Simulation summary

With DFT (r2SCAN), we obtain for Sc₂GeTe₄ (space group C2/m) a formation energy of -1.01 eV per atom.
Calculations on HfZr2SSe5 (space group Cm) with rVV10 yield a formation energy of -1.37 eV per atom.
With LAK, we obtain for Lu₂S (space group P4/nmm) a formation energy of -1.35 eV per atom.
With DFT (r2SCAN), we obtain for NbGeAs (space group P4/nmm) a formation energy of -0.51 eV per atom.
With PET-OMat-S (machine-learned potential), we obtain for FeIr5 (space group Cmmm) a formation energy of -0.03 eV per atom.
With RPA@r²SCAN, we obtain for NbZrCO (space group P4/mmm) (remark: doubtful: it includes the strain energy of another functional's geometry) a formation energy of -1.54 eV per atom.
With PET-OMAD-S (machine-learned potential), we obtain for Sc3Se (space group Cmcm) a formation energy of -0.88 eV per atom.
With hybrid DFT (HSE06), we obtain for Sn₂SiGe₂ (space group R3m) a formation energy of 0.12 eV per atom.